DFT results

We ran r2SCAN on r2SCAN+rVV10 geometries on one Cl2 molecule in amorphous SiO2 (low density) (most stable site in a single supercell, center 3.26 Å from the nearest unperturbed host atom, shortest guest–host distance d(Cl–O) = 2.95 Å) (remark: not checked against measurements; the glass is a bond-switching model) and found that its binding energy of the dissolved species in the host (free gas as zero, negative if bound) is -0.16 eV.